We ran r2SCAN+rVV10 on interstitial O in zinc-blende CdTe (F-43m) and found that its QTAIM charge of the O atom with the defect in the 0 charge state is -1.15 e and its QTAIM charge of the O atom with the defect in the -2 charge state is -1.24 e.
We ran DFT-HSE06 on a near-interface V_O in the nitrided-SiO₂-on-Si(110) system (distance to interface 1 = 0.6 Å, in a-SiO₂, Si coordination number 2) (remark: one site in one model) and found that its total spin magnetic moment (q = 0) is 0.00 Bohr magnetons and its shortest Si-Si distance across the vacancy in charge state 0 is 2.44 Å.
We ran rev-vdW-DF2 on the reaction SiH₂I₂* → SiH₂I* + I* on Ru/Si-terminated CsCl-type RuSi(110) precovered with 7.2 Cl per nm² (lateral cell area: 0.97 nm²) (remark: not checked against measurements; the layer rearranges into a higher form than its reference, and a lower one may exist; an adsorbed state may be short-lived; the surface itself rearranges) and found that its reaction energy at infinite separation of the adsorbed species is -0.55 eV.
We ran HSE06 on r2SCAN geometries on an In atom (bonded to 5 O and 1 H; to 6 O without the defect; 2.13 Å from the defect) at an O vacancy holding two H (charge +2; as one H on metal and a hydroxyl; the missing O was bonded to 4 In; nearest metals In at 2.0 Å, In at 2.3 Å, In at 2.4 Å, In at 2.9 Å and In at 4.0 Å) in In₂O₃ (amorphous) (remark: such values missed their lab check, which had only other elements; a learned potential made the glass) and found that its ¹¹⁵In quadrupolar coupling constant C_Q is -247 MHz.